DFT results

second intermediate in the aqueous cleavage of the Si-C bond of SiF3-CH=CH2 (a cluster model of a low-k film, as made or after a plasma) by F⁻, 3 further explicit waters, etchant at 1 mol/L, associative path; at this point: adduct by B3LYP-D4/C-PCM => silicon–carbon separation along the bond to the leaving group 1.894 Å, Si–O bond distance (new bond) 2.015 Å, entering group–reaction centre–leaving group bond angle 179 °
first transition state in the aqueous cleavage of the Si-C bond of Si(OH)2F-CH2SiH3 (a cluster model of SiC or SiCO) by water (helped by NH3), 3 further explicit waters, etchant at 1 mol/L, associative path; at this point: Si-O forms and H transfer by B3LYP-D4/C-PCM => silicon–carbon separation along the bond to the leaving group 1.869 Å, absolute value of the imaginary frequency 500 cm-1, r(Si–O, forming) 2.116 Å, ∠(incoming group···central atom–leaving group) 88 °
product complex of the gas-phase reaction Hf(CH3O)(MeCp)2(CH3) + Si(NH2)4 → Hf(CH3O)(MeCp)(CH3)(NH2) + Si(NH2)3(cyclo[C(CH3)CHCHCHCH]), singlet; second reactant: a molecular model of an amino group; surface modeled: silicon nitride by ωB97X-D3(BJ) => Si–C distance (bond formed in the reaction) 2.03 Å, Mayer bond order (MBO) of the Si–C bond created during the reaction 0.78
transition state in the aqueous cleavage of the Si-C bond of Si(OH)2-CH2 in the ring Si(OH)2CH2(SiH2CH2) (a cluster model of SiC or SiCO) by acid hydrolysis with H3O⁺, 3 further explicit waters, etchant at 1 mol/L, direct path with no adduct; at this point: Si-O forms, Si-C breaks and H transfer by B3LYP-D4/C-PCM => silicon–carbon separation along the bond to the leaving group 2.013 Å, absolute value of the imaginary frequency 696 cm-1, r(Si–O, forming) 3.265 Å, ∠(incoming group···central atom–leaving group) 55 °
the transition state of the gas-phase reaction Hf(N(CH3)2)3Cp + Si(NH2)4 → Hf(N(CH3)2)3(NH2) + Si(NH2)3(cyclo[CHCHCHCHCH]), singlet path; second reactant: a molecular model of an amino group; surface modeled: silicon nitride by ωB97X-D3(BJ) (remark: another of the model's groups binds in the highest saddle, which may lie too low) => length of the developing silicon–carbon bond 2.11 Å, Mayer bond order of the developing silicon–carbon bond 0.71
the first transition state in the aqueous cleavage of the Si-C bond of Si(OH)2-CH2 in the ring Si(OH)2CH2(SiH2CH2)2 (a cluster model of SiC or SiCO) by HF2⁻, 3 further explicit waters, etchant at 1 mol/L, associative path; at this point: Si-F forms by B3LYP-D4/C-PCM => silicon–carbon separation along the bond to the leaving group 1.864 Å, absolute value of the imaginary frequency 128 cm-1, r(Si–F, forming) 2.336 Å, ∠(incoming group···central atom–leaving group) 81 °
the reactant complex of the gas-phase ligand exchange SiH2(CH3)2 + AlH3 → SiH3CH3 + AlH2(CH3), singlet by ωB97X-D3(BJ) => interatomic distance R(Si-C) for the bond cleaved during the reaction 1.86 Å, MBO(Si–C) for the bond broken during the reaction 1.14, interatomic distance R(Al-H) for the bond cleaved during the reaction 1.59 Å, MBO(Al–H) for the bond broken during the reaction 0.93, Si–H distance (bond formed in the reaction) 3.07 Å, Mayer bond order (MBO) of the Si–H bond created during the reaction 0.00